Simulation summary

Q: What does r2SCAN meta-GGA give for NbMo5 (C2/m, no. 12)?
A: The elastic constant (C46) is 0.0 GPa.

Task: estimate the r2SCAN meta-GGA result for Y3Ag2Si4 (C2/m).
Answer: elastic constant (C44) 64.0 GPa, elastic constant (C55) 54.2 GPa, elastic constant (C66) 61.9 GPa, elastic constant (C15) -19.8 GPa, elastic constant (C25) -13.0 GPa and elastic constant (C35) -23.4 GPa

Q: What does r2SCAN meta-GGA give for Ni4ZnIn (C2/m, no. 12)?
A: The elastic constant (C46) is -4.6 GPa.

Q: What does r2SCAN meta-GGA give for Mg8PtSn2 (Immm, no. 71)?
A: The elastic constant (C44) is 19.2 GPa, the elastic constant (C55) is 17.2 GPa and the elastic constant (C66) is 37.4 GPa.

Q: What does r2SCAN meta-GGA give for PdGeF6 (P-31c, no. 163)?
A: The elastic constant (C11) is 82.1 GPa, the elastic constant (C12) is 28.3 GPa, the elastic constant (C13) is 39.3 GPa, the elastic constant (C33) is 95.9 GPa, the elastic constant (C44) is 46.5 GPa and the elastic constant (C15) is -16.3 GPa.

Task: estimate the r2SCAN meta-GGA result for Ca3LaSn2 (Pmc21).
Answer: elastic constant (C44) 16.3 GPa, elastic constant (C55) 35.1 GPa and elastic constant (C66) 23.5 GPa

Task: estimate the r²SCAN+rVV10 result for Ba2La4Sb3O2 (I4/mmm).
Answer: elastic constant (C11) 104 GPa, elastic constant (C12) 49.9 GPa, elastic constant (C13) 28.3 GPa, elastic constant (C33) 88.7 GPa, elastic constant (C44) 23.8 GPa and elastic constant (C66) 40.1 GPa

Task: estimate the r2SCAN meta-GGA result for Sc8Co2Sn (C2/m, no. 12) (remark: elastically unstable).
Answer: elastic constant (C44) 6.5 GPa, elastic constant (C55) 33.4 GPa, elastic constant (C66) 8.3 GPa, elastic constant (C15) -7.2 GPa, elastic constant (C25) 0.3 GPa and elastic constant (C35) 7.3 GPa

Q: What does r²SCAN+U give for Sr4Nb3VO12 (Im-3m)?
A: The elastic constant (C11) is 334 GPa, the elastic constant (C12) is 87.4 GPa and the elastic constant (C44) is 80.9 GPa.

Q: What does r2SCAN meta-GGA give for Ti5Au2C3 (R-3m, no. 166)?
A: The elastic constant (C11) is 311 GPa, the elastic constant (C12) is 134 GPa, the elastic constant (C13) is 102 GPa, the elastic constant (C33) is 338 GPa, the elastic constant (C44) is 56.6 GPa and the elastic constant (C14) is -0.8 GPa.

Task: estimate the r2SCAN meta-GGA result for SrMg2 (Fd-3m).
Answer: elastic constant (C11) 42.9 GPa, elastic constant (C12) 19.0 GPa and elastic constant (C44) 21.7 GPa

Q: What does r2SCAN meta-GGA give for BiSc4Se3 (Pmmm)?
A: The elastic constant (C11) is 133 GPa, the elastic constant (C12) is 26.6 GPa, the elastic constant (C13) is 76.9 GPa, the elastic constant (C22) is 186 GPa, the elastic constant (C23) is 24.9 GPa and the elastic constant (C33) is 139 GPa.